First-principles data

crystal; case; method; remark; result
2H-MoTe₂ (space group P63/mmc) with Ta replacing 4.17% of the Mo atoms (5.4×10²⁰ cm⁻³); layered bulk crystal, periodically repeated neutral dopants, lattice parameters fixed at the undoped r2SCAN+rVV10 values; r²SCAN on r²SCAN+rVV10 geometries; not checked against measurements; (E_VBM − EF)_SOC − (E_VBM − EF)_noSOC for the rigid-band pristine host with the same number of holes -0.018 eV
Cl-substituted GaN (P63mc, N-site dopant fraction 2.78%, dopant concentration 1.2×10²¹ cm⁻³); host at its undoped r2SCAN lattice constants, with an ordered array of neutral impurities; DFT (r2SCAN); not checked against measurements; (EF − E_CBM)_SOC − (EF − E_CBM)_noSOC for the rigid-band pristine host with the same number of electrons -0.001 eV